Compound, Space group, System, Theory, Remark, Result
orthorhombic K3NbSe4, Pnma, "N(Se) center, Wyckoff site 4c, atomic coordinates 0.19, 0.25, 0.76", r²SCAN+rVV10 with HSE06 band edges, further charges may be stable, charge-state transition level (0/-) referenced to the VBM 0.94 eV; charge-state transition level (0/-) under the CBM 1.72 eV
hexagonal WMoSe4, P-6m2, Ni(W) center, r²SCAN+rVV10 with HSE06 band edges, further charges may be stable, charge-state transition level (+/0) referenced to the VBM 0.21 eV; charge-state transition level (+/0) under the CBM 1.21 eV; charge-state transition level (0/-) referenced to the VBM 0.73 eV; charge-state transition level (0/-) under the CBM 0.69 eV
HgCdS2, Pna21, In on Cd's site, DD-RSH-CAM, -, charge-state transition level (+/0) referenced to the VBM 1.69 eV; charge-state transition level (+/0) under the CBM 0.00 eV
trigonal BaSr2As2, P-3m1, Ho(Sr) center, r²SCAN+rVV10 with HSE06 band edges, 4f levels left out, charge-state transition level (+/0) referenced to the VBM 1.98 eV; charge-state transition level (+/0) under the CBM 0.04 eV
AgMgGaSe3, Cm, Ga on Mg's site, DD-RSH-CAM, -, charge-state transition level (+/0) referenced to the VBM 1.83 eV; charge-state transition level (+/0) under the CBM 0.03 eV
Sr2TiO3F2, P4/nmm, "Sr vacancy, site 2c at 0.25 0.25 0.4", r²SCAN with HSE06 band edges, further charges may be stable, charge-state transition level (-/2-) referenced to the VBM 1.06 eV; charge-state transition level (-/2-) under the CBM 2.90 eV
m-hafnium oxide, -, (Ba(Hf) + La(Hf)) complex, DFT (r2SCAN), the host may rearrange around Ba_Hf–La_Hf(0); the host may rearrange around Ba_Hf–La_Hf(-1), charge-state transition level (0/-) referenced to the VBM 0.27 eV
orthorhombic NaLaGa4S8, Fddd, "N(S) center, Wyckoff site 32h, x = 0.0, y = 0.34, z = 0.5", r²SCAN with HSE06 band edges, -, charge-state transition level (0/-) referenced to the VBM 1.03 eV; charge-state transition level (0/-) under the CBM 2.19 eV
AuGaS2, Cc, "F on S's site, site 4a at 0.17 0.38 0.18", hybrid DFT (HSE06), -, charge-state transition level (+/-) referenced to the VBM 1.16 eV; charge-state transition level (+/-) under the CBM 0.99 eV; charge-state transition level (-/3-) referenced to the VBM 2.11 eV; charge-state transition level (-/3-) under the CBM 0.03 eV
magnesium oxide (MgO), -, (B(Mg) + Ti(Mg)) complex, PBE0, B_Mg–Ti_Mg(-2) has rearranged away from the named sites; the host may rearrange around B_Mg–Ti_Mg(-2); some electrons of B_Mg–Ti_Mg(-2) may be the host's own; B_Mg–Ti_Mg can rearrange into a lower defect, charge-state transition level (-/2-) referenced to the VBM 6.23 eV
hexagonal Tb3CuSnS7, P6_3, V(Sn) center, r²SCAN with HSE06 band edges, 4f levels left out, charge-state transition level (0/2-) referenced to the VBM 1.27 eV; charge-state transition level (0/2-) under the CBM 1.29 eV; charge-state transition level (2-/4-) referenced to the VBM 1.75 eV; charge-state transition level (2-/4-) under the CBM 0.82 eV
orthorhombic KCu2NbSe4, Ama2, Cu(Nb) center, hybrid DFT (HSE06), further charges may be stable, charge-state transition level (+/-) referenced to the VBM 0.59 eV; charge-state transition level (+/-) under the CBM 1.62 eV; charge-state transition level (-/2-) referenced to the VBM 1.26 eV; charge-state transition level (-/2-) under the CBM 0.96 eV; charge-state transition level (2-/3-) referenced to the VBM 2.01 eV; charge-state transition level (2-/3-) under the CBM 0.21 eV
orthorhombic Ga2GeO5, Cmcm, Sb(Ge) center, r²SCAN with HSE06 band edges, further charges may be stable, charge-state transition level (+/-) referenced to the VBM 4.25 eV; charge-state transition level (+/-) under the CBM 0.29 eV
rhombohedral CdGa4P4S, R3m, "O(P) center, on the 3a site, fractional coordinates 0, 0, 0.05", hybrid DFT (HSE06), -, charge-state transition level (+/0) referenced to the VBM 1.38 eV; charge-state transition level (+/0) under the CBM 0.98 eV; charge-state transition level (0/-) referenced to the VBM 1.39 eV; charge-state transition level (0/-) under the CBM 0.97 eV
rhombohedral MgCdO2, R3m, Mg(i) center, hybrid DFT (HSE06), further charges may be stable, charge-state transition level (2+/+) referenced to the VBM 1.93 eV; charge-state transition level (2+/+) under the CBM 0.24 eV; charge-state transition level (+/0) referenced to the VBM 2.11 eV; charge-state transition level (+/0) under the CBM 0.06 eV
β-barium orthotitanate, -, Nb(Ti) center, hybrid DFT (HSE06), -, charge-state transition level (+/0) referenced to the VBM 4.61 eV; charge-state transition level (+/0) under the CBM 1.16 eV; charge-state transition level (0/-) referenced to the VBM 4.76 eV; charge-state transition level (0/-) under the CBM 1.00 eV; charge-state transition level (-/2-) referenced to the VBM 5.55 eV; charge-state transition level (-/2-) under the CBM 0.21 eV